First-principles data

ordered CuGa0.5Al0.5Te2 (space group #31) | r²SCAN+rVV10 | D_calc: 5.65 g cm⁻³ | E_hull (compound itself excluded from the hull): 13 meV per atom | cohesive energy of the solid: 3.48 eV per atom
MnSn2 (space group I4/mcm) | r2SCAN | D_calc: 7.68 g cm⁻³ | E_hull (compound itself excluded from the hull): 49 meV per atom | cohesive energy of the solid: 3.23 eV per atom | total DOS at the Fermi energy: 0.36 per eV per atom
Zn2AsCl (space group Pbam) | r²SCAN+rVV10 | D_calc: 4.48 g cm⁻³ | cohesive energy of the solid: 2.58 eV per atom
AuHg (space group R-3m) | r2SCAN | D_calc: 16.71 g cm⁻³ | cohesive energy of the solid: 1.84 eV per atom | total DOS at the Fermi energy: 0.321 per eV per atom
Ti14Ge3N12 (space group #187) | r2SCAN | D_calc: 5.67 g cm⁻³ | E_hull (compound itself excluded from the hull): 24 meV per atom | cohesive energy of the solid: 6.32 eV per atom | total DOS at the Fermi energy: 0.40 per eV per atom
Fe4AlSi3 (space group #229) | r2SCAN | D_calc: 6.68 g cm⁻³ | E_hull (compound itself excluded from the hull): 7 meV per atom | cohesive energy of the solid: 4.82 eV per atom | total DOS at the Fermi energy: 0.26 per eV per atom
Ti5V3B8C4 (space group #166) | r2SCAN | D_calc: 4.97 g cm⁻³ | E_hull (compound itself excluded from the hull): 36 meV per atom | cohesive energy of the solid: 6.77 eV per atom | total DOS at the Fermi energy: 0.30 per eV per atom
ordered Hg0.5Zn6.5GaAlS8Cl4 (space group #81) | r²SCAN+rVV10 | D_calc: 3.75 g cm⁻³ | E_hull (compound itself excluded from the hull): 31 meV per atom | cohesive energy of the solid: 3.38 eV per atom
Ni6IrCu (space group #225) | r2SCAN | D_calc: 11.25 g cm⁻³ | E_hull (compound itself excluded from the hull): 22 meV per atom | cohesive energy of the solid: 4.85 eV per atom | total DOS at the Fermi energy: 1.04 per eV per atom
stannite-type CuZn2GaS4 | r2SCAN | D_calc: 4.27 g cm⁻³ | E_hull (compound itself excluded from the hull): 3 meV per atom | cohesive energy of the solid: 3.53 eV per atom
BaInI2F (space group #129) | optB86b-vdW | D_calc: 5.31 g cm⁻³ | E_hull (compound itself excluded from the hull): 27 meV per atom
AgBe2InTe4 (space group #82) | r²SCAN+rVV10 | D_calc: 5.73 g cm⁻³ | E_hull (compound itself excluded from the hull): 22 meV per atom | cohesive energy of the solid: 3.32 eV per atom